{"compound": "Ag₂NiAu", "space_group": "P4/mmm", "method": "HSE06", "Fermi-surface average of vF [10⁵ m/s]": 7.114}
{"compound": "W₈Zn", "space_group": "I4/mmm", "method": "PET-OMat-S (machine-learned potential)", "remark": "without LO-TO splitting", "highest-frequency Γ mode without LO–TO splitting [1/cm]": 200}